Calculated properties

With r2SCAN+rVV10, we obtain for a 6-atom antimony nucleus on the clean TaC(100) surface (lowest-energy 3D or upright configuration) a shortest Sb-Sb distance in the cluster of 2.80 Å, a shortest interatomic distance to C in the surface of 2.72 Å, a sum of the Bader charges of the cluster atoms of -0.97 e, a net spin magnetisation of the cluster by Hirshfeld partitioning of 0.0 μ_B and an adhesion energy of the cluster to the support, without cluster relaxation energy (positive = attractive) of 7.12 eV.
Calculations on an antimony cluster of 4 atoms on Ru(0001) precovered with a complete H layer in fcc threefold hollows (energetically best arrangement flat on the substrate) with r2SCAN+rVV10 yield a shortest Sb-Sb distance in the cluster of 3.15 Å, a shortest interatomic distance to Ru in the surface of 2.61 Å, a sum of the Bader charges of the cluster atoms of 1.16 e, a net spin magnetisation of the cluster by Hirshfeld partitioning of 0.0 μ_B and an adhesion energy of the cluster to the support, without cluster relaxation energy (positive = attractive) of 7.75 eV.